Task: estimate the r2SCAN+rVV10 result for CO on clean β-Si3N4(10-10) (intact molecule, surface coverage 0.76 nm^-2) (remark: a bond of the surface opens).
Answer: shortest bond from adsorbate C to surface N 1.44 Å and largest C-O bond length change, adsorbed minus free molecule 0.063 Å